| Compound | Space group | System | Functional | Remark | Result |
|---|---|---|---|---|---|
| SiBr2N(CH3)2* → N(CH3)2* + SiBr2* on Si-terminated tetragonal WSi2(112) | - | - | rev-vdW-DF2 | - | N-Si distance in the transition state (breaking bond) 2.69 Å; magnitude of the transition state's imaginary frequency (rigid slab) 27 cm-1; net Bader charge on the adsorbate in the transition state -0.70 e; zero-point correction to the forward barrier -0.05 eV |
| silicon nitride | - | struck N lattice atom, β-Si3N4 structure, on a threefold axis, bonded to 3 Si, 182-atom cell at 0 K, kicked along [-0.01 0.26 -0.26 -1], 64° from pointing at a bonded neighbour, on a line that passes 1.5 Å from the N atom 2.4 Å ahead, one trajectory after a recoil of 17.2 eV | r2SCAN molecular dynamics | - | kinetic energy of the struck atom (at 2.97 fs) 15.24 eV; kinetic energy of the struck atom (at 3.74 fs) 14.41 eV; kinetic energy of the struck atom (at 5.36 fs) 12.65 eV; kinetic energy of the struck atom (at 8.02 fs) 9.85 eV; kinetic energy of the struck atom (at 12.28 fs) 5.55 eV; kinetic energy of the struck atom (at 18.43 fs) 2.05 eV |
| gas-phase ion-pair formation e⁻ + Hf(MeCp)2 → Hf(MeCp)⁺ + MeCp⁻ + e⁻ | - | - | ωB97M-V//ωB97X-D3(BJ) | not checked against measurements; a ground state's spin is unsure; spin-contaminated | thermochemical threshold energy at 0 K 8.72 eV |
| silicon | Fd-3m, #227 | under a constant hydrostatic pressure of 8 GPa, in tension along [100], other stresses relaxed, stress and strain counted from the hydrostatic state | r²SCAN | past the first instability in r2SCAN | transverse strain (perpendicular to the load and to [010], at 22.5% tensile strain) -5.4 %; transverse strain (perpendicular to the load and to [010], at 23.8% tensile strain) -6.1 %; transverse strain (perpendicular to the load and to [010], at 25% tensile strain) -6.7 %; transverse strain (perpendicular to the load and to [010], at 26.2% tensile strain) -7.6 %; transverse strain (perpendicular to the load and to [010], at 27.5% tensile strain) -8.5 % |
| GaAs (F-43m) with S on 1.56% of the As sites (3.4×10²⁰ cm⁻³) | - | periodic array of neutral dopants, at the undoped r2SCAN lattice, no spin-orbit coupling | LAK on r2SCAN geometries | not checked against measurements | dopant scattering potential for electrons (rms matrix element times cell volume, between states 0.96 Å⁻¹ apart and 0.43 eV from the band edge) 170 eV Å³ |
| rutile magnesium fluoride | - | phosphorus substituting for magnesium, in the growth that favours it most, with chemical potentials relative to the elements of 0 eV for P and -4.81 eV for Mg | r2SCAN with HSE06 band edges | an unsure finite-size correction; not checked against measurements | formation energy with Fermi level at valence band top (charge +3) -8.56 eV; formation energy with Fermi level at valence band top (charge +2) -4.52 eV; formation energy with Fermi level at valence band top (charge -3) 28.19 eV |
| initially clean amorphous HfO2 after adsorption of 2.5 HCl/nm² | - | 1.20 nm² cell | r2SCAN+rVV10 | a rebuilt layer, which a real surface needn't reach; one patch of a glass that a learned potential made | mean Bader charge before the modification (surface O bonded to 1 H of the added atoms) -1.28 e; mean Bader charge after the modification (surface O bonded to 1 H of the added atoms) -1.30 e; mean length of the intact back bonds to Hf before the modification (surface O bonded to 1 H of the added atoms) 1.979 Å; mean length of the intact back bonds to Hf after the modification (surface O bonded to 1 H of the added atoms) 2.156 Å |
| cubic Sc2O3 | Ia-3 | C on O's site | r2SCAN with HSE06 band edges | such peaks were too low in GaN | emission peak if radiative (hole capture at charge +1) 1.88 eV |
| ScCl3⁺ + PH3 + 2e⁻ channel in electron ionization of gas-phase ScCl3(PH3) | - | - | PBE0-D3(BJ)//ωB97X-D3(BJ) | not checked against measurements | thermochemical threshold energy at 0 K 11.67 eV |
| CCCHCCHO(ads) on Cu(111) | - | - | RPBE//rev-vdW-DF2 | the same calculation in rev-vdW-DF2 missed its lab check | formation energy (against CH4(g), H2O(g) and H2(g)) 10.25 eV |
| quartz (silicon dioxide) | P3221, #154 | hydrogen substituting for oxygen | HSE | this method missed its lab check on levels | zero phonon line (hole capture at charge 0) 4.98 eV; relaxation energy (hole capture at charge 0) 1.77 eV; mean phonon energy (hole capture at charge 0) 107 meV; classical barrier to nonradiative capture (hole capture at charge 0) 1.46 eV; emission peak if radiative (hole capture at charge 0) 3.21 eV; emission width at 300 K (hole capture at charge 0) 1.04 eV |
| Sn substituting for Si at the (011) twin boundary in C54 TiSi2 | - | 0.88 solute atoms per nm², with a the shortest axis and c the longest | r²SCAN | not checked against measurements | segregation energy from the same sort of site in bulk TiSi2 (negative if bound) (most stable site) -0.11 eV |
| free pair of neutral magnesium and zirconium atoms | - | lowest electronic state found, relative to the separate atoms | scalar-relativistic LDA | not checked against measurements | interaction energy (1.8 Å apart) 4.577 eV; interaction energy (2 Å apart) 1.930 eV; interaction energy (2.2 Å apart) 0.392 eV; interaction energy (2.4 Å apart) -0.422 eV; interaction energy (2.6 Å apart) -0.802 eV |
| substitutional F at the O site in a-InGaZnO with In:Ga:Zn = 10:1:1 | - | at an O site originally bonded to Ga at 1.86 Å, In at 2.18 Å, In at 2.24 Å, In at 2.28 Å | DD-PBE0 | a learned potential made the glass; not checked against measurements; one site in one model; includes a lasting rearrangement of the glass | transition level below conduction band (+1/-1) -0.57 eV |
| low-density amorphous InGaZnO4 (5.53 g/cm³) | - | O atom (bonded to 1 In, 1 Ga and 1 Zn; 2.49 Å from the defect) at an O vacancy holding two H (charge 0; as two H on metals; the missing O was bonded to 1 Ga and 2 Zn; nearest metals Zn at 1.7 Å, Ga at 2.2 Å, Zn at 2.6 Å, Zn at 3.3 Å and Ga at 3.7 Å) | r²SCAN | such values missed their lab check; a learned potential made the glass; includes a lasting rearrangement of the glass | quadrupole coupling C_Q of ¹⁷O 5.61 MHz; field-gradient asymmetry η 0.36 |
| tetragonal (P42/nmc) HfO2 with Ca on 3.12% of the cation sites and compensating vacancies on 1.56% of the O sites | - | clamped to the polar phase's (001) plane at -1% biaxial strain, in its own lowest orientation, one quasi-random Hf31CaO63 cell | HSE06 on r2SCAN+rVV10 geometries | not checked against measurements | theoretical band gap (counting any defect levels) 5.80 eV |
| aluminum | Fm-3m, #225 | Al-site Ni at the (111) ISF, relative to its site in the bulk | r2SCAN (VASP) | not checked against measurements | site energy (1.2 Å from the fault's middle, in hexagonal stacking) 0.061 eV; site energy (3.5 Å from the fault's middle, in cubic stacking) 0.082 eV; site energy (5.8 Å from the fault's middle, in cubic stacking) -0.033 eV; site energy (10.4 Å from the fault's middle, in cubic stacking) -0.014 eV |
| the asymmetric 50.1° grain boundary (2 -3 0)/(-2 8 -7) (Σ39) in bcc Mo | - | - | RPBE | not checked against measurements | grain boundary energy 1.95 J/m² |
| N on O's site in amorphous In-Ga-Zn oxide (In:Ga:Zn = 2:2:1) | - | at an O site originally bonded to Ga at 1.83 Å, Zn at 1.99 Å, In at 2.18 Å | HSE | a learned potential made the glass; not checked against measurements, and a related check on crystals missed; one site in one model | transition level above valence band (+1/-1) 1.62 eV |
| reaction Al(hfac)Cl* → AlCl* + hfac* on Al-terminated θ-CuAl2(001) | - | hfac: hexafluoroacetylacetonate | harmonic transition-state theory on rev-vdW-DF2 | this method missed its lab check on barriers; the surface itself rearranges; DFT didn't follow the whole path | log10 of the backward rate constant in s⁻¹ (300 °C, per site at unit coverages) 8.3 |
| Ti(HCl)(NH)Cl3(a) → Ti(NH)Cl3(a) + HCl(a), TiN(100), N/Ti termination | - | - | harmonic transition-state theory on optB88-vdW//rev-vdW-DF2 | the same calculation in rev-vdW-DF2 missed its lab check on barriers; freeing the products takes more than this barrier; only an estimate, as no saddle converged; a reactant or product has no intact minimum | log10 of the forward rate constant in s⁻¹ (200 °C) 10.7; log10 of the forward rate constant in s⁻¹ (300 °C) 11.0; log10 of the forward rate constant in s⁻¹ (400 °C) 11.2 |
| isolated Cu adatom on Ir(111) under 3% biaxial tensile strain | - | - | r2SCAN+rVV10 | the program warned about an electronic state | distance to the nearest Ir atom (at the easiest hop's saddle) 2.41 Å; height above the clean surface's outermost atom (at the easiest hop's saddle) 1.88 Å; Bader charge (at the easiest hop's saddle) 0.28 e; magnitude of its Hirshfeld spin moment (at the easiest hop's saddle) 0.00 μB |
| Pca2₁ HfO2 with La on 12.5% and Ta on 12.5% of the cation sites | - | stress-free, one quasi-random Hf24La4Ta4O64 cell | r2SCAN+rVV10 | the polar phase is strongly distorted | effective coordination number of La 7.1; mean bond length of La 2.396 Å; effective coordination number of Hf 6.4; mean bond length of Hf 2.128 Å; effective coordination number of Ta 5.6; mean bond length of Ta 1.981 Å |
| free pair of neutral nitrogen and neon atoms | - | lowest electronic state found, head-on collision, by centre-of-mass energy | scalar-relativistic CCSD(T) | not checked against measurements | distance of closest approach (at 1000 eV) 0.2641 Å; distance of closest approach (at 3000 eV) 0.1447 Å |